Calculated properties

Calculations on Se substituting for O (SeO) in alpha-quartz silicon(IV) oxide (charge +1, spin 1/2, about C1 symmetry, nucleus: O with 2 Si at 1.62 Å, 2.88 Å from the atom with the most spin) with HSE yield a principal ¹⁷O hyperfine value (smallest in size) of -7.84 MHz, a principal ¹⁷O hyperfine value (middle in size) of -7.89 MHz, a principal ¹⁷O hyperfine value (largest in size) of -19.7 MHz and a core-polarization part of the isotropic ¹⁷O hyperfine coupling of 2.89 MHz.